Computed values

We ran PET-OMAD-S (machine-learned potential) on CdZn3Se2Te2 in Cmm2 and found that its bulk modulus is 52 GPa.